compound & system & functional & remark & log10 of the reaction probability per collision from the gas (300 °C, if the layer doesn't block it) \\
\hline
the reaction Ru(cymene)(chd)* → Ru(cyclo[C(CH(CH2)(CH3))CHCHC(CH3)CHCH])(chd)* + H* on Ru(10-15) precovered with 5.9 NH per nm² & 1.69 nm² cell, chd: 1,3-cyclohexadiene, cymene: p-cymene & harmonic transition-state theory on r²SCAN+rVV10//rev-vdW-DF2 & the same calculation in rev-vdW-DF2 missed its lab check on clean surfaces' barriers; the layer rearranges into a higher form than its reference, and a lower one may exist; the search may have missed a lower arrangement of the layer; a lower path, on which other bonds change too, may exist; may be too fast, as any rise to the separated fragments isn't counted & 0.0 \\